[one-shot HSE06 on r²SCAN+rVV10 orbitals and geometries] free-standing (101) slab of polar orthorhombic (Pca21) ZrO2 with 7 cation layers, polar axis [001], no adsorbates (remark: not checked against measurements): energy of the uncleaved crystal above the bulk monoclinic phase (space group P21/c) = 62.4 meV per cation
[LDA on r²SCAN+rVV10 geometries] vacuum-separated HfO2 (100) slab containing 10 cation planes and constructed from the tetragonal structure (space group P42/nmc), clean slab, indexed to a 3.6 × 3.6 × 5.2 Å bulk cell (remark: not checked against measurements): energy of the uncleaved crystal above the bulk monoclinic phase (space group P21/c) = 114.6 meV per cation
[PBEsol on r²SCAN+rVV10 geometries] free-standing (111) slab of polar orthorhombic (Pca21) Hf0.5Zr0.5O2 with 3 cation layers, polar along c, Hf and Zr ordered in alternate layers, after adsorption of 4 H2O on each face of the 45 Å² cell (remark: not checked against measurements): energy of the uncleaved crystal above the bulk monoclinic phase (space group P21/c) = 55.2 meV per cation